First-principles data

When a recoil event initiated on the carbon sublattice of carbon (C) in Fd3̄m (bonded to 4 C, 184-atom cell at 0 K, kicked about 3° off [100], 52° from pointing at a bonded neighbour, on a line that passes 0.2 Å from the C atom 3.5 Å ahead) is calculated with PBEsol molecular dynamics (remark: not checked against measurements), the threshold displacement energy for any permanent damage is 31.1 eV. When a recoiling O atom in Al2O3 (corundum structure, bonded to 4 Al, 190-atom cell at 0 K, kicked along [0.96 -1 0.04 0.74], 29° from pointing at a bonded neighbour, on a line that passes 0.8 Å from the O atom 2.6 Å ahead) is calculated with r2SCAN molecular dynamics (remark: this method missed its lab check in oxides), the threshold displacement energy for any permanent damage is 44.8 eV and the threshold displacement energy for Frenkel pair formation (not necessarily involving the struck atom) is 44.8 eV.